Computed values

Q: What does PBEsol give for YGeNO<sub>2</sub> [I2<sub>1</sub>2<sub>1</sub>2<sub>1</sub>, #24]?
A: The E<sub>form</sub> is -2.0 eV per atom.

Q: What does RPA@r2SCAN give for Ca<sub>2</sub>NiPdO<sub>6</sub> [R3, #146]?
A: The E<sub>form</sub> is -1.6 eV per atom.

Task: estimate the BEEF-vdW result for Ca<sub>3</sub>Cu<sub>2</sub>Zn<sub>2</sub>P<sub>4</sub> [P-3m1, #164].
Answer: E<sub>form</sub> -0.8 eV per atom

Q: What does MACE-MPA-0 (machine-learned potential) give for Fe5Ga [Cmmm]?
A: The E<sub>form</sub> is -0.1 eV per atom.